Relaxed structures from a DFT study of B on Si's site near the interface of SiO2 on Si3N4

They can include metastable forms and reference structures, such as a clean host or a free molecule. Learned potentials proposed many of the starting structures, and made any amorphous part.

A periodic cell (BH22N162O150Si193, charge -1), relaxed in HSE06:
528
Lattice="11.3 11.3 0 -11.3 11.3 0 0.0291 0.0511 25.4063" pbc="T T T"
O -4.991 10.143 0.148
O 6.303 10.138 0.14
Si -4.416 8.627 0.249
Si 6.818 8.596 0.231
N 1.849 6.437 0.337
Si -8.088 9.727 0.316
Si 3.207 9.711 0.311
O -0.798 10.583 0.323
O 10.452 10.57 0.334
O -2.306 5.904 0.377
N -0.563 7.85 0.423
O -2.288 17.184 0.361
N 1.783 17.781 0.355
N -0.599 19.169 0.437
Si -1.658 2.274 0.714
Si -1.669 13.549 0.7
O 5.003 5.94 0.844
N -7.114 8.367 0.825
N 4.196 8.365 0.815
O 4.996 17.222 0.798
N 1.671 9.242 0.869
N 1.668 20.572 0.879
O -0.231 2.979 1.019
O -0.222 14.252 0.951
Si 1.165 2.084 1.091
N -7.523 11.143 1.092
N 3.771 11.137 1.089
Si 1.15 13.331 1.065
Si -5.186 16.104 1.087
Si 6.131 16.097 1.083
N -3.016 3.098 1.291
Si 3.46 3.895 1.317
Si -5.792 10.911 1.285
Si 5.503 10.896 1.285
N -3 14.392 1.294
Si 3.479 15.139 1.332
Si -1.274 6.613 1.405
Si -1.299 17.911 1.411
N -5.038 12.341 1.616
N 6.264 12.326 1.625
O 2.561 2.59 1.742
O 2.551 13.853 1.685
N -6.225 14.82 1.711
N 5.088 14.812 1.723
N -4.672 7.965 1.831
N 6.627 7.967 1.837
N -2.039 12.168 1.83
N 9.268 12.187 1.839
Si 1.548 6.136 1.941
Si -0.679 11.122 1.878
Si 10.623 11.14 1.878
N -0.088 5.517 2.013
N -0.098 16.812 2.011
Si 1.52 17.44 1.975
Si -3.53 12.896 2.077
Si 7.77 12.896 2.072
N 0.686 0.894 2.209
N 0.673 12.188 2.215
N 2.714 16.271 2.342
N 2.735 4.996 2.388
N -4.194 5.282 2.436
Si -6.264 8.421 2.378
Si 5.021 8.405 2.367
N -4.187 16.581 2.433
Si 1.301 9.178 2.559
Si 1.301 20.502 2.577
Si -5.795 13.47 2.706
Si 5.515 13.45 2.72
Si -3.269 3.892 2.804
N 5.196 10.047 2.805
N -6.094 10.059 2.804
Si -3.271 15.192 2.8
Si -3.9 6.922 2.95
N -2.149 7.109 2.896
H -1.029 9.053 2.93
N -0.318 9.772 2.853
Si -7.543 11.026 2.885
Si 3.749 11.011 2.878
Si -3.913 18.222 2.95
N -2.154 18.404 2.9
H -1.028 20.368 2.936
N -0.316 21.086 2.857
N 1.469 7.543 3.085
N 1.469 18.85 3.083
N -4.234 13.848 3.409
N 7.071 13.843 3.413
Si -0.317 4.622 3.453
H 3.648 6.84 3.453
N -8.914 10.184 3.514
N 2.372 10.184 3.506
Si -0.326 15.917 3.458
H 3.619 18.195 3.468
N -6.991 12.567 3.635
N 4.301 12.563 3.63
N -1.812 3.848 3.737
N -6.899 7.49 3.689
N 4.395 7.477 3.69
N 0.87 14.724 3.743
N -1.815 15.147 3.74
Si 0.711 1.696 3.825
N 0.871 3.427 3.763
Si 0.704 12.991 3.825
Si 2.373 15.538 3.848
Si 2.377 4.242 3.861
H -1.568 1.87 4.091
H -1.578 13.166 4.093
N -0.833 1.28 4.447
Si -1.646 6.716 4.528
N -0.839 12.583 4.45
Si -1.652 18.014 4.533
N -4.479 7.377 4.578
N 6.82 7.373 4.583
N -0.144 17.295 4.648
N -0.145 5.995 4.652
Si 1.34 6.917 4.718
N 2.407 16.964 4.733
Si 1.337 18.217 4.724
N 2.398 5.658 4.764
N -9.341 12.438 4.905
N 1.953 12.438 4.902
N 3.428 3.521 5.009
N 3.423 14.821 4.993
N -2.867 5.553 5.112
Si -9.409 10.717 5.096
Si 1.887 10.71 5.087
Si -7.776 13.16 5.102
Si 3.518 13.156 5.097
N -2.863 16.851 5.122
Si -6.059 7.202 5.154
Si 5.236 7.199 5.154
H -3.891 13.76 5.197
H 7.418 13.758 5.195
Si -2.27 4.019 5.45
Si -2.275 15.315 5.454
N 0.321 10.409 5.672
N 0.324 21.708 5.674
N -2.041 7.777 5.844
Si -1.02 11.604 5.777
Si 10.283 11.606 5.775
N -2.041 19.077 5.845
Si -3.518 6.846 5.917
Si -3.521 18.145 5.921
Si 3.306 4.982 5.971
N 4.866 5.66 6.025
N -3.245 14.006 5.957
N 8.061 14.009 5.956
Si 3.304 16.284 5.956
N 4.863 16.96 6.017
N 1.851 7.696 6.217
N -8.234 10.137 6.242
N 3.064 10.139 6.235
N 1.855 18.992 6.214
N -2.383 10.678 6.273
N 8.919 10.68 6.272
H -0.456 4.998 6.357
H -5.751 10.659 6.43
H 5.547 10.665 6.424
H -0.452 16.285 6.357
N -6.241 8.268 6.552
N 5.057 8.269 6.551
N -1.125 15.587 6.648
N -1.13 4.301 6.652
N -7.124 12.825 6.685
N 4.171 12.829 6.679
Si -7.949 8.518 6.794
Si 3.348 8.518 6.791
Si -2.01 9.08 6.889
Si -2.012 20.382 6.888
Si -7.025 11.125 6.97
Si 4.272 11.126 6.964
N -0.573 0.846 7.316
N -0.574 12.145 7.317
N 2.288 5.168 7.39
N -4.302 6.551 7.392
Si 0.352 10.633 7.375
N 2.281 16.464 7.372
Si -5.509 16.569 7.432
Si 5.79 16.568 7.426
N -4.3 17.853 7.399
Si 0.35 21.935 7.377
Si -3.836 13.785 7.547
Si 7.467 13.787 7.544
N 6.06 14.84 7.646
Si 1.832 6.79 7.741
N -3.611 9.158 7.735
N 7.687 9.161 7.733
Si -3.325 10.89 7.743
Si 7.976 10.893 7.741
N -5.239 14.839 7.654
Si 1.832 18.087 7.739
Si -4.977 8.13 7.843
Si 6.32 8.133 7.843
N -0.546 9.28 7.95
N -4.507 12.165 7.916
N 6.793 12.168 7.911
N -0.547 20.581 7.949
N -9.673 11.505 8.141
N 1.628 11.503 8.139
Si -6.626 13.841 8.084
Si 4.675 13.842 8.078
Si -1.048 3.793 8.241
Si -1.047 15.088 8.24
N 0.585 3.154 8.274
N 3.166 7.692 8.327
N 0.586 14.451 8.274
N 3.166 18.986 8.325
Si 0.529 1.491 8.407
Si 0.529 12.788 8.407
N -2.375 2.714 8.503
N -2.375 14.01 8.503
Si 1.956 4.06 8.635
Si 1.957 15.359 8.627
N -7.09 10.839 8.699
N 4.21 10.842 8.694
N 4.905 16.839 8.846
N 4.908 5.54 8.852
N 0.587 6.948 8.945
N -8.036 14.381 8.881
N 3.266 14.385 8.877
N 0.586 18.248 8.939
N -2.427 11.157 9.183
N 8.872 11.161 9.182
Si -5.641 11.667 9.231
Si 5.659 11.669 9.226
Si 0.239 8.601 9.296
Si 0.239 19.901 9.294
Si 4.298 7.015 9.434
Si -8.71 10.967 9.428
Si 2.591 10.967 9.427
Si 4.3 18.312 9.434
N -5.681 8.142 9.458
N 5.617 8.146 9.459
N -1.079 4.857 9.587
Si -1.892 12.752 9.574
Si 9.407 12.756 9.574
N -1.078 16.156 9.583
H -6.018 16.286 9.612
H 5.278 16.28 9.603
N -6.209 13.153 9.707
N 5.092 13.156 9.701
N 1.689 9.548 9.862
N 1.69 20.845 9.86
N -0.214 1.261 9.966
N -0.214 12.559 9.966
H -1.928 4.834 10.129
H -1.93 16.137 10.122
N 1.704 4.824 10.169
Si 0.247 5.738 10.201
N 1.709 16.128 10.16
Si 0.247 17.038 10.198
N -4.835 10.646 10.293
N 6.463 10.651 10.292
Si -7.738 13.592 10.412
Si 3.564 13.594 10.408
Si -3.251 11.177 10.671
Si 8.048 11.182 10.671
N -8.895 12.29 10.665
N 2.407 12.292 10.662
Si -5.429 9.135 10.835
Si 5.87 9.14 10.835
N -0.394 8.681 10.889
N -0.394 19.979 10.887
N 3.862 6.491 11.027
H -2.498 7.037 11.038
N -2.858 12.872 10.973
N 8.442 12.877 10.973
N 3.866 17.789 11.027
H -2.5 18.341 11.041
Si 2.927 5.021 11.347
Si 2.928 16.32 11.343
Si 0.65 0.855 11.365
Si 0.652 12.154 11.363
Si 1.175 9.209 11.458
Si 1.175 20.508 11.457
N -7.633 14.773 11.707
N 3.67 14.774 11.705
N -0.13 6.252 11.839
Si -1.324 7.537 11.765
N -0.129 17.551 11.836
Si -1.323 18.838 11.766
O -4.248 8.742 11.916
O 7.053 8.749 11.913
N -6.823 9.166 11.905
N 4.477 9.17 11.908
N -2.593 10.755 12.226
N 8.707 10.759 12.225
Si -7.532 7.633 12.309
Si 3.766 7.636 12.308
N -10.35 10.671 12.268
N 0.953 10.674 12.269
N 2.041 8.015 12.394
N 2.042 19.313 12.392
Si -2.215 12.466 12.482
Si 9.085 12.471 12.483
N -0.51 1.589 12.59
N -0.511 12.888 12.588
O 2.237 5.42 12.777
O 2.236 16.718 12.772
Si 1.157 6.617 12.93
O -5.698 16.041 12.919
O 5.606 16.037 12.932
Si 1.157 17.916 12.927
Si -3.858 9.935 12.994
Si 7.441 9.941 12.993
N -5.207 11.059 13.024
N 6.092 11.063 13.026
Si -6.771 14.835 13.246
Si 4.527 14.834 13.248
N -1.691 8.167 13.315
Si -6.681 10.237 13.303
Si 4.621 10.237 13.31
N -1.681 19.468 13.317
H -1.121 8.981 13.515
O -8.027 11.118 13.503
O 3.273 11.117 13.512
H -1.115 20.285 13.515
O -5.884 13.543 13.58
O 5.408 13.541 13.59
N -6.639 7.051 13.745
N 4.663 7.054 13.741
O -3.256 12.936 13.661
O 8.04 12.942 13.66
Si -9.587 10.744 13.786
Si 1.712 10.745 13.788
Si -5.287 5.961 13.91
O -3.842 6.752 13.889
Si -4.787 12.443 13.944
Si 6.511 12.445 13.948
Si -5.281 17.267 13.89
O -3.838 18.064 13.861
Si 0.12 1.878 14.13
Si 0.119 13.18 14.126
O 1.179 3.085 14.203
O 1.177 14.389 14.194
O 0.84 6.89 14.508
Si -2.886 7.942 14.517
O 0.846 18.188 14.507
Si -2.886 19.244 14.51
O 3.6 3.729 14.605
N -3.73 9.442 14.645
N 7.576 9.446 14.642
O -10.357 11.869 14.611
O 0.942 11.873 14.611
O 3.593 15.038 14.604
O 1.521 9.429 14.67
O 1.529 20.727 14.67
N -6.447 9.544 14.886
N 4.861 9.544 14.894
O -1.049 2.134 15.192
Si -6.774 7.917 15.235
Si 4.527 7.915 15.233
O -1.047 13.445 15.188
O -5.098 5.162 15.318
O -5.067 16.464 15.29
Si 2.247 3.292 15.42
Si 2.24 14.598 15.413
Si 1.538 8.026 15.452
O -4.905 11.831 15.457
O 6.4 11.831 15.461
Si 1.541 19.325 15.453
Si -5.016 10.194 15.624
Si 6.294 10.193 15.63
O 3.058 7.629 15.814
O 3.059 18.927 15.822
O -2.179 7.761 15.954
O -2.201 19.054 15.956
O 2.426 13.188 16.242
O -5.657 7.4 16.318
O 5.64 7.388 16.315
O -8.874 13.181 16.25
O 1.543 4.376 16.449
O 1.523 15.674 16.447
Si -4.957 5.972 16.706
Si -4.964 17.255 16.691
Si -1.048 1.987 16.794
O -0.78 5.805 16.835
Si -1.056 13.286 16.789
O -0.799 17.108 16.833
O 0.836 8.251 16.878
O 0.835 19.547 16.878
Si -1.987 6.795 17.234
O -5.162 9.972 17.234
O 6.17 9.973 17.244
O -2.538 12.83 17.159
O 8.766 12.852 17.177
Si -2.01 18.093 17.238
O 0.098 0.967 17.27
O -3.465 6.103 17.323
O 0.1 12.281 17.271
O -3.482 17.394 17.336
Si 0.228 4.671 17.4
Si -9.597 12.203 17.383
Si 1.704 12.208 17.371
Si 0.205 15.971 17.39
O -0.708 3.374 17.501
O -9.327 10.579 17.492
O 1.974 10.588 17.475
O -0.734 14.676 17.503
O -5.839 16.378 17.678
O 5.486 16.433 17.745
Si 1.229 9.264 18.098
Si 1.224 20.555 18.102
O 4.702 14.102 18.39
Si -3.318 13.079 18.542
O -6.609 14.098 18.452
Si -5.467 10.773 18.619
Si 5.86 10.779 18.627
Si 7.994 13.1 18.564
O -4.011 14.54 18.567
O 7.293 14.561 18.596
O -1.635 7.519 18.65
O -0.202 9.701 18.726
O -4.454 11.992 18.698
O 6.859 12.01 18.711
O -9.029 12.875 18.74
O 2.286 12.878 18.727
Si -5.476 15.219 18.73
Si 5.819 15.22 18.743
O -1.651 18.819 18.654
O -0.205 20.989 18.735
O -6.915 11.469 18.784
O 4.404 11.471 18.76
O 0.612 5.073 18.894
O 0.588 16.379 18.889
Si 3.847 12.947 19.138
O 2.118 8.433 19.185
Si -7.475 12.942 19.184
O 2.103 19.703 19.193
Si -1.313 8.849 19.545
Si -1.319 20.142 19.556
O -2.244 12.793 19.704
O 9.066 12.826 19.728
O -2.735 9.572 19.772
O 8.571 9.577 19.805
O -5.257 9.833 19.926
O 6.06 9.864 19.951
O -5.471 16.019 20.12
O 3.856 6.598 20.172
O 5.755 15.939 20.179
O 3.842 17.866 20.207
Si 0.764 4.987 20.504
Si 2.525 7.492 20.47
Si 0.738 16.265 20.49
Si 2.509 18.768 20.476
O 1.867 3.835 20.743
O -7.415 13.375 20.73
O 3.928 13.41 20.681
O 1.846 15.11 20.716
O 1.323 6.471 20.878
Si -3.925 9.841 20.854
Si 7.387 9.866 20.892
O 1.316 17.735 20.905
Si 4.876 5.656 21.037
O -0.691 8.749 21.047
Si 4.844 16.92 21.084
O -0.679 20.026 21.053
Si -2.322 12.284 21.238
O -0.633 4.582 21.274
Si 9.02 12.305 21.26
O -0.645 15.843 21.277
Si 3.157 3.275 21.547
O -3.629 11.325 21.486
O 7.702 11.354 21.51
Si 3.135 14.545 21.51
O 10.271 11.34 21.586
O -1.055 11.358 21.603
O 2.889 8.471 21.715
O 2.877 19.739 21.727
O 4.08 4.55 21.885
O 5.805 6.593 21.934
O -5.512 6.542 21.986
O -4.04 8.715 22.01
O -2.331 13.703 22.023
O 3.997 15.844 21.955
O -2.212 2.399 22.07
O 7.268 8.753 22.058
Si -0.452 9.954 22.141
Si -0.451 21.24 22.14
O -10.175 10.244 22.37
O 1.124 10.263 22.357
Si -1.183 3.6 22.487
Si -1.267 14.858 22.452
O 2.653 13.772 22.816
Si -4.494 7.411 22.884
Si 6.784 7.425 22.894
O -8.577 13.89 22.906
Si -9.111 9.191 22.973
Si 2.184 9.195 22.97
O -0.021 14.004 23.003
O 0.102 2.867 23.074
O -3.215 6.503 23.288
O -3.233 17.804 23.292
O -1.179 9.469 23.494
O -1.171 20.758 23.498
O -1.987 4.351 23.681
Si 1.401 14.256 23.684
O -1.998 15.641 23.666
O 1.452 15.934 23.748
Si 1.519 3.187 23.792
O 1.243 8.167 23.781
O 1.268 19.438 23.799
O 1.559 4.83 23.852
O 3.673 17.853 24.023
O 3.576 6.444 24.084
O -8.081 9.812 24.07
O 3.214 9.824 24.066
Si -2.969 5.375 24.441
N -5.19 7.793 24.402
N 6.042 7.758 24.395
Si -2.988 16.67 24.435
Si 2.532 16.816 24.593
H -1.713 1.848 24.743
B 2.555 5.522 24.681
H -1.755 13.124 24.73
O 1.531 2.022 24.949
O 1.498 13.204 24.911
O -4.383 4.774 25.019
O -4.386 16.066 25.028
Si 4.612 7.104 25.13
Si -6.593 7.17 25.148
Si -1.316 9.251 25.087
Si -1.383 20.554 25.085
O 3.261 4.356 25.222
O 3.34 15.545 25.193
O 8.399 8.837 25.308
Si 1.109 7.919 25.366
O -2.844 8.884 25.365
Si 1.057 19.297 25.391
